DFT results

Compound; Symmetry; System; Method; Remark; Result
tetragonal Sc12FeAl3; P4/mmm, No. 123; -; optB88-vdW; -; "mean density of states in a window of roughly ±0.4 eV centred on EF 1.365 states/eV per atom; near-EF spin polarization -3.42 %; largest atomic spin magnetic moment 2.485 μ_B"
tetragonal Pd4Ag5; I4/mmm, No. 139; -; HISS; doubtful; mean density of states in a window of roughly ±0.4 eV centred on EF 0.218 states/eV per atom
hexagonal Sr5As3; P6_3/mcm, No. 193; La incorporated on the Sr sublattice (14-fold site), 1 in 30; r2SCAN+SOC; -; mean density of states in a window of roughly ±0.4 eV centred on EF 0.252 states/eV per atom
hexagonal Sc3Co2In4; P-6, No. 174; neutral Co-site vacancy (9-fold site), 27-atom cell; LDA; -; "mean density of states in a window of roughly ±0.4 eV centred on EF 0.733 states/eV per atom; near-EF spin polarization -10.75 %; M_tot per cell 1.266 μ_B; largest atomic spin magnetic moment 0.546 μ_B"
orthorhombic TaNb3VN5; Amm2, No. 38; neutral Ta-site vacancy, 50-atom cell; PBEsol; -; "mean density of states in a window of roughly ±0.4 eV centred on EF 0.237 states/eV per atom; near-EF spin polarization 1.55 %; M_tot per cell 0.706 μ_B; largest atomic spin magnetic moment 0.254 μ_B"
orthorhombic La5IrGa2; Pbam, No. 55; -; HSE06; -; mean density of states in a window of roughly ±0.4 eV centred on EF 0.789 states/eV per atom
trigonal TiRhP; P31m, No. 157; -; SCAN+rVV10; -; mean density of states in a window of roughly ±0.4 eV centred on EF 0.603 states/eV per atom
tetragonal Al3N2As; I-4m2, No. 119; under -0.75% of biaxial strain in the (001) plane (on the ordered crystal's own axes); vdW-DF-cx; -; mean density of states in a window of roughly ±0.4 eV centred on EF 0.138 states/eV per atom